Relaxed structures from a DFT study of Zn on Si's site near the interface of amorphous SiO2 on amorphous InGaZnO4

They can include metastable forms and reference structures, such as a clean host or a free molecule. Learned potentials proposed many of the starting structures, and made any amorphous part.

A periodic cell (Ga20In20O150Si34Zn21, net moment 2 μB), relaxed in r2SCAN:
245
Lattice="11 0 0 0 11 0 0 0 26.3236" pbc="T T T"
O 4.808 10.323 0.014
O 6.926 4.556 0.067
Si 9.346 10.084 0.094
O 7.655 9.983 0.18
O 9.814 0.555 0.399
O 6.779 1.904 0.516
O 1.552 7.512 0.536
Zn 8.897 2.151 0.615
O 4.679 3.758 0.597
Zn 0.465 5.801 0.583
O 2.191 2.54 0.73
Ga 6.315 0.161 0.753
O 2.175 10.476 0.823
In 5.422 5.819 0.939
O 9.56 6.054 0.971
O 6.662 7.492 1.151
O 10.018 9.052 1.179
In 8.648 7.585 1.906
Ga 0.916 8.721 1.931
Zn 3.013 3.903 1.991
In 1.925 1.029 2.202
O 9.07 3.238 2.192
O 1.07 4.754 2.203
O 6.055 10.764 2.506
O 4.314 5.421 2.687
Zn 4.617 9.378 2.733
Ga 10.708 3.626 2.878
O 2.715 8.467 2.854
O 10.95 7.482 3.1
O 0.744 10.261 3.135
O 6.007 2.847 3.184
O 0.468 2.026 3.335
O 3.521 10.941 3.358
Zn 7.867 2.492 3.464
O 3.15 2.552 3.452
O 8.164 8.547 3.686
Ga 5.559 4.517 3.797
Zn 3.666 6.998 3.763
O 7.023 5.63 3.923
Zn 0.799 5.918 3.921
Zn 7.412 10.288 3.878
In 5.049 1.209 4.029
O 8.559 0.834 4.231
Ga 2.245 9.86 4.17
O 5.14 8.219 4.283
O 10.369 4.531 4.518
In 10.644 0.619 4.659
In 9.954 8.181 4.808
O 2.42 6.136 4.944
Zn 6.836 7.402 4.89
Ga 2.56 2.214 5.178
O 6.178 10.891 5.297
O 1.749 0.565 5.407
In 8.403 4.934 5.391
O 4.77 4.586 5.46
O 7.288 3.15 5.591
O 2.643 9.012 5.719
O 10.569 9.85 5.771
O 4.259 1.891 5.929
O 8.593 6.954 5.867
Zn 5.041 9.313 5.988
O 0.193 7 6.107
O 10.108 1.861 6.318
O 1.87 3.559 6.287
Zn 10.871 3.655 6.349
Ga 3.16 4.983 6.294
In 7.924 1.236 6.365
Ga 1.893 7.527 6.523
Ga 5.639 3.506 6.743
O 6.222 7.94 6.957
O 9.449 4.77 7.301
In 1.995 10.486 7.266
O 3.017 6.39 7.451
Ga 10.002 6.621 7.511
O 8.167 10.506 7.493
O 6.136 1.827 7.622
Zn 10.037 9.829 7.648
O 4.245 10.142 7.579
Ga 4.507 0.963 7.676
O 6.594 4.909 7.669
O 4.006 3.904 7.907
Ga 7.52 8.829 7.907
O 2.743 1.263 8.216
O 1.563 8.616 8.184
O 9.22 8.121 8.292
Zn 10.358 1.658 8.354
Ga 2.392 3.038 8.447
Zn 5.666 6.6 8.368
O 8.491 2.221 8.464
O 0.315 10.995 8.477
Ga 7.96 4.026 8.612
O 0.554 3.251 8.749
O 0.361 6.153 8.781
Ga 6.825 1.459 9.412
In 2.281 6.96 9.404
O 4.351 7.619 9.486
O 6.843 9.076 9.619
O 5.032 0.704 9.693
Ga 10.77 4.675 9.664
In 4.76 9.6 9.749
Zn 4.836 4.101 9.84
O 6.619 3.29 9.936
O 8.937 4.905 9.936
Zn 0.911 9.641 9.988
O 3.124 3.036 10.246
O 6.272 6.087 10.426
O 3.466 5.557 10.58
O 2.831 10.105 10.723
O 7.662 0.689 10.861
In 3.12 1.115 10.944
In 8.351 9.625 10.928
O 10.303 10.319 10.872
O 1.375 7.994 11.097
Ga 7.917 5.845 11.225
O 0.519 4.973 11.332
Ga 4.77 6.723 11.312
O 9.758 2.514 11.422
Zn 2.348 4.265 11.524
O 8.948 7.305 11.672
Ga 10.558 0.89 11.835
In 7.73 2.651 11.817
O 1.257 1.594 11.947
O 4.763 8.502 12.014
O 5.706 2.506 12.371
In 0.13 6.909 12.365
Zn 10.548 3.843 12.614
O 7.606 4.638 12.588
In 2.688 8.917 12.705
O 7.568 9.487 12.86
O 3.588 1.087 13.027
O 4.562 5.705 13.063
O 9.909 0.059 13.43
O 2.183 6.846 13.405
Si 5.078 1.525 13.534
O 2.443 4.15 13.451
Ga 5.747 9.183 13.516
Zn 8.498 7.891 13.562
O 5.908 0.131 13.692
O 10.221 5.507 13.653
O 10.393 8.395 13.716
O 1.361 10.163 13.717
Zn 7.894 0.21 13.782
In 5.947 4.215 13.89
Si 3.116 5.599 13.894
In 1.886 2.021 13.964
O 8.193 2.124 14.021
O 10.84 2.688 14.135
Si 10.838 9.893 14.148
O 6.606 7.703 14.356
O 4.058 9.144 14.472
O 5.015 2.541 14.769
Si 9.452 2.567 14.976
Si 9.749 5.484 15.201
O 8.623 6.661 15.409
O 6.362 5.263 15.548
O 3.467 5.571 15.474
O 9.113 4.046 15.562
Si 6.966 6.716 15.609
O 10.435 10.053 15.73
O 2.033 1.958 15.95
Si 4.013 9.595 16.043
O 0.018 5.792 16.136
O 9.686 1.554 16.208
O 5.394 10.411 16.253
O 2.705 10.45 16.409
O 7.919 10.689 16.382
Si 9.509 0.01 16.641
Si 3.6 5.064 17.018
O 6.593 7.429 17.008
Si 2.424 0.913 17.081
O 4.373 3.672 17.146
O 4.106 8.374 17.084
Si 6.525 0.082 17.16
O 6.285 1.688 17.168
O 2.072 4.932 17.561
Si 0.606 5.6 17.616
O 3.778 1.28 17.906
Si 4.964 2.373 17.865
Si 5.21 7.483 17.865
O 4.476 6.059 17.952
O 1.265 0.815 18.205
O 9.855 10.832 18.201
O 0.707 7.077 18.273
O 10.584 4.711 18.511
O 6.504 10.533 18.682
Si 10.891 0.779 19.028
O 10.157 2.209 19.169
O 5.692 8.11 19.29
O 5.529 2.661 19.359
Si 10.398 3.685 19.742
Si 1.143 7.503 19.755
O 2.658 8.076 19.755
Si 5.866 9.633 19.864
O 3.073 4.556 20.18
O 0.169 8.646 20.341
O 4.352 10.043 20.291
O 0.164 0.237 20.521
O 0.752 3.637 20.636
Zn 4.833 3.839 20.557
O 9.163 4.135 20.713
O 4.933 5.712 20.785
O 1.058 6.234 20.756
Si 3.335 8.966 20.934
Si 1.751 4.814 21.086
O 6.725 9.773 21.22
Si 0.579 9.893 21.298
O 2.158 9.806 21.651
O 4.052 7.94 21.984
Si 4.934 6.587 22.142
O 4.907 3.074 22.251
Si 8.841 3.95 22.289
O 6.497 6.93 22.35
O 7.563 3.002 22.522
O 2.023 4.78 22.665
O 10.832 9.81 22.708
O 8.911 8.01 22.848
Si 6.769 10.351 22.755
O 6.094 0.814 22.879
Si 6.127 2.417 23.047
O 10.191 3.424 23.009
O 8.534 5.387 23.047
O 8.351 10.586 23.068
Si 7.84 6.867 23.213
O 4.409 5.692 23.412
Si 9.443 9.453 23.401
O 6.134 9.322 23.809
Si 2.967 5.105 23.919
O 5.896 2.825 24.608
Si 10.599 3.445 24.584
O 0.783 2.374 24.822
O 3.009 3.735 24.796
O 2.356 6.365 24.761
O 7.537 6.907 24.817
O 9.704 9.402 24.988
O 3.036 0.956 25.124
O 2.852 9.11 25.089
O 10.924 4.942 25.168
O 9.167 3.17 25.337
Si 2.291 2.401 25.433
In 8.716 5.274 25.617
In 6.194 8.474 25.642
Si 2.759 7.603 25.732
Si 3.197 10.507 25.892
Si 6.008 3.209 26.168
O 4.31 7.305 26.22

A periodic cell (Ga20In20O150Si34Zn21), relaxed in r2SCAN:
245
Lattice="11 0 0 0 11 0 0 0 26.3236" pbc="T T T"
Si 9.23 10.016 0.133
O 7.545 9.814 0.203
O 4.617 3.599 0.292
O 4.534 10.232 0.263
Zn 8.682 2.048 0.541
O 1.525 7.422 0.51
Ga 6.183 0.093 0.569
Zn 0.426 5.776 0.592
O 9.588 0.452 0.681
O 2.038 2.492 0.714
In 5.285 5.598 0.708
O 1.867 10.375 0.782
O 6.606 7.212 1.002
O 9.96 8.892 1.08
O 9.549 5.845 1.244
In 8.539 7.497 1.849
Ga 0.877 8.732 1.848
Zn 2.85 3.866 1.994
O 8.923 3.214 2.081
In 1.771 0.993 2.18
O 1.008 4.719 2.201
O 6.047 10.893 2.39
O 4.239 5.338 2.544
Zn 4.548 9.446 2.514
Ga 10.558 3.643 2.795
O 2.675 8.474 2.766
O 5.959 2.873 3.098
O 10.983 7.504 3.092
O 0.671 10.248 3.146
O 3.442 10.946 3.247
O 0.335 2.048 3.28
O 3.074 2.53 3.416
Zn 7.805 2.482 3.448
Zn 3.647 6.998 3.629
O 8.127 8.576 3.581
Ga 5.508 4.54 3.717
Zn 7.356 10.324 3.764
In 4.978 1.223 3.912
O 6.965 5.658 3.866
Zn 0.772 5.912 3.882
O 5.099 8.263 4.128
Ga 2.22 9.827 4.101
O 8.513 0.845 4.232
O 10.276 4.553 4.448
In 10.606 0.624 4.639
In 9.927 8.204 4.742
Zn 6.79 7.457 4.776
O 2.416 6.176 4.886
Ga 2.531 2.232 5.161
O 6.104 10.9 5.197
O 1.721 0.586 5.365
O 4.74 4.614 5.402
In 8.341 4.997 5.359
O 7.26 3.183 5.545
O 2.63 9.035 5.681
O 8.535 7.019 5.795
O 10.539 9.853 5.754
O 4.255 1.925 5.861
Zn 4.998 9.333 5.883
O 0.172 7.025 6.098
O 1.828 3.604 6.219
Ga 3.13 5.007 6.243
In 7.898 1.261 6.326
O 10.089 1.889 6.291
Zn 10.831 3.686 6.251
Ga 1.885 7.546 6.485
Ga 5.613 3.529 6.682
O 6.166 7.966 6.906
In 1.963 10.51 7.22
O 9.429 4.817 7.258
O 3 6.406 7.422
O 8.138 10.524 7.442
Ga 10.017 6.644 7.516
O 4.244 10.163 7.529
Ga 4.495 0.985 7.588
O 6.119 1.853 7.587
O 6.57 4.925 7.645
Zn 10.01 9.851 7.623
Ga 7.489 8.842 7.834
O 3.98 3.92 7.875
O 2.742 1.283 8.135
O 1.592 8.641 8.19
Zn 10.361 1.689 8.308
Zn 5.659 6.629 8.336
O 9.189 8.135 8.262
O 8.481 2.248 8.428
O 0.297 0.008 8.452
Ga 2.4 3.035 8.469
Ga 7.963 4.054 8.571
O 0.57 3.259 8.76
O 0.358 6.179 8.807
Ga 6.813 1.493 9.382
In 2.303 6.969 9.396
O 4.367 7.64 9.501
O 6.84 9.114 9.563
O 5.037 0.731 9.679
Ga 10.8 4.678 9.682
In 4.749 9.636 9.665
Zn 4.845 4.126 9.796
O 6.624 3.318 9.923
O 8.96 4.876 9.925
Zn 0.977 9.657 9.987
O 3.156 3.025 10.254
O 6.321 6.142 10.421
O 3.517 5.566 10.583
O 7.707 0.729 10.809
In 8.383 9.671 10.832
O 2.878 10.134 10.763
O 10.363 10.32 10.878
In 3.245 1.133 11.049
O 1.454 7.992 11.141
Ga 7.965 5.863 11.202
O 0.576 4.963 11.344
Ga 4.816 6.747 11.324
O 9.852 2.502 11.458
Zn 2.412 4.272 11.543
O 9.027 7.295 11.649
In 7.807 2.684 11.77
Ga 10.664 0.88 11.853
O 1.362 1.571 12.042
O 4.778 8.489 12.111
O 5.818 2.471 12.419
In 0.185 6.897 12.374
O 7.677 4.653 12.569
Zn 10.651 3.813 12.662
In 2.739 8.913 12.785
O 7.596 9.517 12.764
O 3.71 1.114 13.135
O 4.651 5.694 13.079
O 9.994 0.056 13.437
O 2.527 4.144 13.474
O 2.283 6.835 13.504
Zn 8.547 7.942 13.492
Si 5.21 1.549 13.64
Ga 5.806 9.225 13.555
Zn 7.99 0.247 13.659
O 10.293 5.49 13.663
O 10.438 8.386 13.716
O 6.027 0.143 13.828
In 6.071 4.231 13.91
Si 3.225 5.574 13.934
O 1.418 10.123 13.862
O 8.311 2.139 14.009
In 1.998 2.035 14.062
O 10.961 2.683 14.221
Si 10.863 9.874 14.199
O 6.735 7.779 14.391
O 4.153 9.282 14.59
O 5.206 2.582 14.862
Si 9.538 2.557 15.012
Si 9.838 5.483 15.217
O 8.729 6.669 15.447
O 3.655 5.445 15.512
O 9.192 4.045 15.58
O 6.451 5.318 15.559
Si 7.085 6.756 15.622
O 10.323 10.011 15.743
O 2.431 2.066 16.024
O 0.131 5.782 16.124
O 9.738 1.535 16.244
Si 4.087 9.701 16.169
O 5.397 10.578 16.53
O 2.789 10.534 16.636
Si 9.518 0.008 16.732
O 7.906 10.785 16.679
O 6.671 7.456 17.023
Si 3.702 4.99 17.067
O 4.172 8.374 17.097
Si 2.544 1.04 17.235
Si 6.547 0.135 17.499
O 4.551 3.685 17.501
O 2.168 4.886 17.532
Si 0.69 5.537 17.612
O 6.312 1.719 17.803
Si 5.291 7.507 17.86
O 4.568 6.048 18.034
O 1.222 1.077 18.14
O 9.997 10.775 18.249
O 3.748 1.367 18.325
O 0.778 6.985 18.326
Si 4.962 2.407 18.378
O 10.665 4.571 18.406
O 6.526 10.443 18.964
Si 10.948 0.808 19.066
O 10.054 2.137 19.271
O 5.721 8.001 19.332
Si 10.414 3.644 19.711
O 5.459 3.088 19.92
Si 1.1 7.386 19.852
Zn 4.796 5.117 19.966
O 2.661 7.845 19.966
Si 5.849 9.459 20.045
O 3.019 4.807 20.239
O 0.191 8.632 20.333
O 4.323 9.844 20.434
O 0.411 0.222 20.49
O 0.757 3.539 20.588
O 9.192 4.244 20.602
O 0.804 6.137 20.824
Si 1.693 4.775 21.059
Si 3.332 8.764 21.125
O 4.907 2.792 21.277
O 5.851 5.885 21.259
Si 0.625 9.855 21.307
O 6.647 9.452 21.443
O 2.149 9.621 21.812
Si 8.768 4.064 22.146
O 7.473 3.094 22.219
O 4.104 7.789 22.179
O 6.043 0.816 22.439
Si 6.05 2.415 22.517
Si 5.105 6.529 22.489
O 10.755 9.897 22.643
O 1.843 4.664 22.664
Si 6.701 10.384 22.797
O 8.408 5.484 22.86
O 8.801 8.14 22.868
O 10.038 3.476 22.971
O 8.278 10.7 23.035
O 4.301 5.438 23.41
Si 9.385 9.583 23.382
Si 7.981 6.898 23.474
O 6.328 7.088 23.471
Si 2.811 4.995 23.88
O 5.562 2.83 24.033
O 6.03 9.747 24.109
Si 10.479 3.377 24.533
O 2.244 6.297 24.689
O 0.628 2.258 24.764
O 2.817 3.631 24.765
O 9.683 9.625 24.957
O 8.191 6.958 25.079
O 2.737 9.039 25.071
O 2.885 0.859 25.162
O 10.828 4.822 25.237
O 9.064 3.043 25.288
Si 2.124 2.309 25.418
In 6.237 8.259 25.509
Si 5.829 3.109 25.639
Si 2.69 7.513 25.664
O 6.734 4.486 25.817
In 8.706 5.083 25.883
Si 3.003 10.409 25.934
O 4.259 7.202 26.077
O 6.606 1.776 26.278

A periodic cell (Ga20In20O150Si34Zn21, charge -2), relaxed in r2SCAN:
245
Lattice="11 0 0 0 11 0 0 0 26.3236" pbc="T T T"
O 4.683 10.136 0.078
O 6.868 4.404 0.159
In 8.895 4.742 0.167
O 7.821 9.935 0.248
Si 9.488 10.183 0.24
O 6.664 1.742 0.471
O 4.582 3.667 0.504
O 1.501 7.465 0.569
Zn 8.713 1.87 0.702
O 2.117 2.429 0.701
Zn 0.462 5.819 0.743
Ga 6.302 10.945 0.651
In 5.337 5.747 0.794
O 2.041 10.361 0.796
O 6.429 7.527 0.908
O 9.894 0.499 1.032
O 10.163 8.918 1.027
In 8.489 7.621 1.304
O 9.679 5.94 1.663
Zn 2.987 3.815 1.917
Ga 0.971 8.764 1.861
O 9.037 3.272 2.07
In 1.843 0.986 2.186
O 1.139 4.681 2.263
O 6.039 10.696 2.44
O 4.267 5.383 2.599
Zn 4.62 9.335 2.59
O 2.833 8.464 2.757
Ga 10.674 3.645 2.852
O 5.963 2.774 3.13
O 0.769 10.279 3.119
O 0.329 7.599 3.225
O 8.193 8.537 3.261
O 3.496 10.92 3.306
O 0.438 2.059 3.354
O 3.131 2.515 3.422
Zn 7.835 2.563 3.428
Ga 5.474 4.445 3.698
O 6.98 5.487 3.724
Zn 3.654 6.96 3.701
Zn 7.498 10.269 3.714
Zn 0.829 5.877 3.888
In 5.048 1.123 3.976
O 8.532 0.887 4.124
Ga 2.27 9.78 4.103
O 5.148 8.187 4.23
Zn 6.881 7.378 4.332
O 10.333 4.527 4.498
In 10.612 0.594 4.587
In 9.879 8.11 4.564
O 2.44 6.115 4.949
Ga 2.526 2.16 5.13
O 6.272 10.835 5.224
In 8.348 5 5.312
O 1.689 0.528 5.404
O 4.755 4.526 5.4
O 7.31 3.163 5.537
O 8.405 7.035 5.577
O 10.216 9.834 5.596
O 2.58 8.968 5.677
O 4.225 1.797 5.867
Zn 5.176 9.247 5.953
O 0.11 7.021 6.072
In 7.903 1.182 6.263
O 10.067 1.835 6.269
O 1.853 3.514 6.277
Zn 10.816 3.635 6.276
Ga 3.17 4.941 6.279
Ga 1.853 7.463 6.453
Ga 5.681 3.515 6.687
O 6.188 7.985 7.103
O 9.411 4.837 7.231
In 2.038 10.446 7.23
O 2.954 6.341 7.442
O 6.146 1.832 7.537
Ga 10.065 6.617 7.542
Zn 10.006 9.811 7.5
O 4.262 10.133 7.503
Ga 4.512 0.96 7.618
O 6.586 4.921 7.629
O 8.127 10.587 7.619
O 4.009 3.861 7.847
Ga 7.519 8.866 7.945
O 1.547 8.586 8.147
O 2.746 1.232 8.219
O 9.215 8.11 8.21
Zn 10.335 1.617 8.282
O 8.504 2.267 8.437
Ga 2.362 3.015 8.366
Zn 5.707 6.615 8.4
O 0.291 10.945 8.371
Ga 7.967 4.06 8.561
O 0.525 3.22 8.719
O 0.37 6.117 8.8
Ga 6.871 1.47 9.325
In 2.286 6.962 9.383
O 4.331 7.636 9.496
O 5.066 0.71 9.617
Ga 10.774 4.627 9.678
O 6.87 9.078 9.682
In 4.784 9.611 9.693
Zn 4.819 4.079 9.78
O 6.613 3.306 9.872
O 8.942 4.927 9.904
Zn 0.892 9.644 9.916
O 3.093 3.051 10.184
O 6.295 6.139 10.406
O 3.501 5.549 10.554
O 2.835 10.119 10.667
O 7.679 0.741 10.819
O 10.331 10.379 10.849
In 3.113 1.128 10.868
In 8.37 9.711 10.939
O 1.369 8.023 11.061
Ga 7.937 5.881 11.2
O 0.54 4.985 11.322
Ga 4.777 6.75 11.295
O 9.776 2.561 11.409
Zn 2.372 4.273 11.504
O 8.976 7.329 11.664
Ga 10.581 0.939 11.834
In 7.735 2.689 11.759
O 1.278 1.639 11.934
O 4.773 8.533 12.002
O 5.718 2.519 12.297
In 0.14 6.945 12.343
O 7.599 4.666 12.548
Zn 10.578 3.873 12.62
In 2.699 8.971 12.671
O 3.601 1.08 12.946
O 7.594 9.537 12.87
O 4.562 5.749 13.051
O 9.92 0.094 13.416
O 2.448 4.197 13.436
O 2.186 6.894 13.36
Si 5.079 1.551 13.462
Zn 8.516 7.929 13.548
Ga 5.758 9.22 13.504
O 10.226 5.545 13.627
O 5.92 0.172 13.672
O 10.41 8.436 13.714
O 1.371 10.202 13.71
Zn 7.9 0.258 13.811
In 5.938 4.234 13.851
Si 3.112 5.652 13.879
In 1.936 2.046 13.952
O 8.21 2.168 13.991
O 10.864 2.709 14.123
Si 10.848 9.936 14.151
O 6.622 7.727 14.323
O 4.066 9.202 14.445
O 4.955 2.584 14.672
Si 9.467 2.604 14.956
Si 9.769 5.521 15.181
O 8.64 6.695 15.394
O 9.128 4.086 15.531
O 6.38 5.286 15.497
O 3.42 5.675 15.465
Si 6.977 6.74 15.58
O 10.445 10.11 15.732
O 2.056 1.994 15.933
Si 4.043 9.624 16.031
O 0.059 5.814 16.09
O 9.689 1.603 16.193
O 5.458 10.369 16.252
O 2.775 10.522 16.423
O 7.949 10.716 16.449
Si 9.532 0.07 16.669
O 4.325 3.712 16.979
Si 3.594 5.119 16.997
O 6.595 7.444 16.974
O 4.09 8.351 17.012
Si 2.514 0.998 17.091
O 6.292 1.721 17.073
Si 6.523 0.137 17.18
O 2.083 5.048 17.617
Si 0.59 5.67 17.605
Si 5.043 2.521 17.823
Si 5.211 7.51 17.834
O 3.86 1.389 17.895
O 4.504 6.07 17.955
O 1.344 0.897 18.206
O 0.601 7.165 18.224
O 9.93 10.948 18.219
O 10.541 4.792 18.467
O 6.45 10.619 18.716
Si 10.978 0.895 19.041
O 10.268 2.329 19.201
O 5.633 3.018 19.181
O 5.667 8.178 19.23
Si 1 7.623 19.71
O 2.533 8.148 19.676
Si 10.523 3.812 19.763
Si 5.819 9.671 19.878
O 0.06 8.822 20.229
O 4.29 10.036 20.299
O 1.024 3.852 20.402
O 0.247 0.372 20.539
Zn 5.471 4.151 20.571
O 9.384 4.241 20.837
O 0.819 6.407 20.769
O 3.231 5.437 20.857
Si 3.261 8.944 20.899
Si 1.689 5.097 21.183
O 5.759 5.906 21.207
O 6.674 9.773 21.24
Si 0.53 9.973 21.277
O 2.091 9.764 21.664
Si 4.351 6.233 21.822
O 3.952 7.836 21.859
O 4.881 3.263 22.16
Si 8.885 4.133 22.394
O 7.538 3.266 22.517
O 6.16 1.029 22.576
O 10.729 9.875 22.64
Si 6.694 10.526 22.71
O 1.569 4.792 22.76
Si 6.075 2.607 22.93
O 8.684 5.583 23.084
O 8.269 10.669 23.101
O 10.131 3.434 23.177
O 4.019 5.67 23.341
O 8.912 8.161 23.47
Si 9.438 9.677 23.557
Si 2.666 5.011 23.917
O 5.87 9.796 23.876
Si 8.207 6.808 24.033
O 6.61 6.89 24.131
O 5.872 2.773 24.562
Si 10.502 3.218 24.731
O 2.807 3.607 24.735
O 0.669 2.091 24.821
O 2.042 6.227 24.828
O 2.745 8.997 25.048
O 9.954 10.104 25.029
O 2.986 0.829 25.132
In 5.757 8.333 25.262
Si 2.178 2.253 25.404
O 9.067 2.848 25.433
O 10.92 4.522 25.637
O 8.77 6.641 25.566
Si 2.589 7.481 25.679
Si 3.095 10.379 25.883
Si 5.933 3.088 26.119
O 4.124 7.127 26.084

A periodic cell (Ga20In20O150Si34Zn21, charge -1, net moment 1 μB), relaxed in r2SCAN:
245
Lattice="11 0 0 0 11 0 0 0 26.3236" pbc="T T T"
O 6.838 4.426 0.144
O 4.671 10.144 0.056
In 8.866 4.766 0.186
O 7.794 9.932 0.219
Si 9.463 10.196 0.238
O 6.629 1.75 0.404
O 4.548 3.679 0.469
O 1.486 7.474 0.57
Ga 6.283 10.954 0.646
Zn 8.681 1.895 0.703
O 2.096 2.438 0.723
Zn 0.428 5.848 0.795
In 5.301 5.76 0.803
O 2.031 10.377 0.801
O 6.401 7.536 0.885
O 9.836 0.511 1.043
O 10.145 8.93 1.016
In 8.456 7.654 1.313
O 9.636 5.975 1.665
Zn 2.951 3.832 1.946
Ga 0.959 8.771 1.873
O 9.014 3.294 2.066
In 1.846 0.991 2.211
O 1.108 4.692 2.28
O 6.031 10.71 2.431
O 4.244 5.381 2.598
Zn 4.614 9.343 2.612
O 2.818 8.473 2.759
Ga 10.653 3.641 2.865
O 5.95 2.783 3.107
O 0.759 10.281 3.123
O 0.307 7.592 3.216
O 0.415 2.055 3.348
O 8.173 8.55 3.263
O 3.494 10.924 3.315
O 3.114 2.518 3.43
Zn 7.822 2.579 3.446
Ga 5.466 4.45 3.7
O 6.966 5.496 3.724
Zn 3.632 6.968 3.707
Zn 7.489 10.284 3.717
Zn 0.799 5.881 3.927
In 5.044 1.136 3.98
O 8.522 0.898 4.127
Ga 2.261 9.79 4.114
O 5.135 8.188 4.226
Zn 6.868 7.385 4.348
O 10.31 4.527 4.505
In 10.601 0.598 4.594
In 9.867 8.116 4.564
O 2.43 6.115 4.952
Ga 2.524 2.163 5.146
O 6.259 10.838 5.219
In 8.327 5.008 5.329
O 1.687 0.528 5.402
O 4.746 4.527 5.398
O 7.298 3.163 5.523
O 8.396 7.044 5.576
O 10.213 9.836 5.597
O 2.579 8.968 5.681
O 4.226 1.806 5.872
Zn 5.163 9.25 5.952
O 0.106 7.02 6.069
In 7.901 1.188 6.269
O 10.063 1.839 6.271
O 1.846 3.519 6.28
Zn 10.809 3.64 6.285
Ga 3.164 4.944 6.282
Ga 1.848 7.468 6.461
Ga 5.668 3.513 6.687
O 6.182 7.979 7.085
O 9.408 4.842 7.234
In 2.038 10.448 7.234
O 2.952 6.343 7.443
O 6.147 1.834 7.538
Ga 10.069 6.619 7.548
Zn 10.003 9.815 7.503
O 4.26 10.134 7.504
Ga 4.515 0.96 7.622
O 6.59 4.918 7.618
O 8.121 10.585 7.614
O 4.007 3.865 7.849
Ga 7.514 8.86 7.925
O 2.75 1.233 8.217
O 9.213 8.111 8.207
O 1.547 8.586 8.152
Zn 10.338 1.619 8.284
O 8.504 2.264 8.437
Ga 2.364 3.015 8.376
Zn 5.708 6.613 8.392
O 0.291 10.947 8.37
Ga 7.967 4.059 8.56
O 0.527 3.219 8.721
O 0.37 6.118 8.807
Ga 6.876 1.465 9.327
In 2.291 6.957 9.386
O 4.336 7.631 9.495
O 5.073 0.708 9.619
Ga 10.778 4.624 9.682
O 6.867 9.07 9.664
In 4.786 9.607 9.686
Zn 4.821 4.08 9.783
O 6.614 3.304 9.87
O 8.945 4.916 9.908
Zn 0.902 9.638 9.914
O 3.1 3.047 10.189
O 6.303 6.136 10.401
O 3.508 5.546 10.56
O 2.845 10.117 10.67
O 7.688 0.739 10.825
O 10.338 10.369 10.84
In 3.13 1.125 10.874
In 8.38 9.696 10.903
O 1.38 8.019 11.064
Ga 7.945 5.885 11.195
O 0.549 4.978 11.326
Ga 4.787 6.748 11.29
O 9.787 2.557 11.407
Zn 2.381 4.269 11.51
In 7.745 2.705 11.741
O 8.991 7.328 11.655
Ga 10.589 0.93 11.817
O 1.287 1.628 11.928
O 4.779 8.526 12.007
O 5.734 2.526 12.309
In 0.148 6.936 12.339
O 7.613 4.674 12.55
Zn 10.585 3.862 12.622
In 2.707 8.961 12.666
O 7.595 9.528 12.832
O 3.618 1.097 12.957
O 4.58 5.75 13.056
O 9.938 0.088 13.408
O 2.467 4.192 13.444
O 2.196 6.889 13.363
Si 5.1 1.554 13.473
Zn 8.529 7.939 13.534
Ga 5.77 9.218 13.496
O 10.231 5.536 13.625
O 5.932 0.165 13.671
Zn 7.915 0.267 13.708
O 10.421 8.43 13.711
O 1.389 10.196 13.715
In 1.937 2.038 13.939
In 5.96 4.238 13.852
Si 3.128 5.651 13.876
O 8.223 2.162 13.982
O 10.876 2.701 14.134
Si 10.863 9.93 14.144
O 6.657 7.748 14.342
O 4.08 9.189 14.454
O 5.006 2.577 14.696
Si 9.473 2.589 14.956
Si 9.781 5.506 15.178
O 8.664 6.684 15.413
O 9.136 4.072 15.535
O 6.384 5.301 15.503
O 3.438 5.686 15.468
Si 7.006 6.745 15.586
O 10.463 10.102 15.727
O 2.109 1.997 15.919
Si 4.059 9.616 16.033
O 0.085 5.784 16.078
O 9.684 1.588 16.198
O 5.466 10.375 16.255
O 2.791 10.51 16.444
O 7.971 10.676 16.499
Si 9.551 0.05 16.67
O 4.358 3.723 16.981
Si 3.617 5.131 16.989
O 6.626 7.444 16.992
O 4.117 8.353 17.034
Si 2.531 0.996 17.08
O 6.327 1.708 17.082
Si 6.545 0.113 17.184
O 2.116 5.051 17.629
Si 0.612 5.651 17.589
Si 5.058 2.501 17.768
Si 5.241 7.506 17.838
O 3.878 1.39 17.901
O 4.536 6.06 17.972
O 1.366 0.933 18.198
O 0.6 7.145 18.218
O 9.973 10.921 18.218
O 10.579 4.753 18.453
O 6.43 10.61 18.726
Si 0.007 0.876 19.038
O 5.67 3.017 19.145
O 10.264 2.293 19.234
O 5.687 8.145 19.262
Si 10.55 3.782 19.749
Si 1.006 7.598 19.699
O 2.546 8.11 19.68
Si 5.823 9.655 19.885
O 0.07 8.783 20.25
O 4.291 10.003 20.321
O 1.054 3.803 20.392
O 0.324 0.338 20.523
Zn 5.456 4.156 20.468
O 0.853 6.368 20.748
O 9.429 4.26 20.827
O 3.265 5.362 20.868
Si 3.267 8.902 20.904
Si 1.696 5.054 21.172
O 6.678 9.787 21.245
O 5.757 5.768 21.294
Si 0.546 9.944 21.286
O 2.099 9.686 21.7
O 3.996 7.778 21.842
Si 4.313 6.18 21.879
O 4.977 3.295 22.074
Si 8.937 4.184 22.382
O 7.579 3.299 22.473
O 6.156 1.062 22.561
O 10.715 9.911 22.632
O 1.563 4.781 22.749
Si 6.686 10.535 22.713
Si 6.179 2.622 22.939
O 8.671 5.63 23.038
O 8.252 10.703 23.112
O 10.144 3.476 23.196
O 4.002 5.606 23.373
O 8.912 8.195 23.466
Si 9.433 9.711 23.562
O 5.836 9.82 23.859
Si 2.606 5.013 23.95
Si 8.191 6.844 24.014
O 6.59 6.947 24.056
O 5.855 2.856 24.514
O 2.758 3.607 24.744
Si 10.481 3.24 24.762
O 2 6.27 24.792
O 0.63 2.095 24.852
O 2.718 9.015 25.043
O 9.947 10.143 25.029
O 2.962 0.845 25.133
In 5.746 8.351 25.263
Si 2.139 2.253 25.433
O 9.029 2.877 25.426
O 8.721 6.647 25.546
O 10.903 4.541 25.662
Si 2.562 7.501 25.674
Si 3.077 10.392 25.886
O 4.101 7.122 26.045
Si 5.906 3.115 26.104
